Simulation summary

SnGe₂C₄Si (space group I-4, tetragonal) | hybrid DFT (HSE06) | onset of strong absorption (10 per μm) 4.758 eV | reflectance at 589 nm 20.98 % | refractive index at 589 nm 2.690 | extinction coefficient at 589 nm 0.000 | refractive index at 193 nm 4.043 | extinction coefficient at 193 nm 1.574
SrMo₆PS₇ (space group P1, triclinic), middle impurity pair | DFT (PBEsol) (remark: doubtful: the cell, or its vacuum, may be too small for this result) | interaction energy of the pair (negative for attraction) -0.829 eV
IrCoGa₂ (space group P4/mmm, tetragonal) | PET-OMat-S (machine-learned potential) (remark: without LO-TO splitting) | highest zone-center phonon frequency 256 cm⁻¹
NbRh₂Al₃ (space group P4/mmm, tetragonal), (110) slab, film thickness 6.2 Å | r²SCAN+SOC | surface energy 2.08 J/m²